First-principles data

Task: estimate the r2SCAN+rVV10 result for Nb2RhS6 in C2/m.
Answer: stiffness coefficient c$_{11}$ 43.7 GPa, stiffness coefficient c$_{12}$ 11.0 GPa, stiffness coefficient c$_{13}$ 20.9 GPa, stiffness coefficient c$_{22}$ 204 GPa, stiffness coefficient c$_{23}$ 34.1 GPa and stiffness coefficient c$_{33}$ 185 GPa

Task: estimate the r2SCAN+rVV10 result for La6As3PSe2 in C2/m.
Answer: stiffness coefficient c$_{44}$ 74.0 GPa, stiffness coefficient c$_{55}$ 36.4 GPa, stiffness coefficient c$_{66}$ 32.2 GPa, stiffness coefficient c$_{15}$ 19.7 GPa, stiffness coefficient c$_{25}$ -10.3 GPa and stiffness coefficient c$_{35}$ -7.9 GPa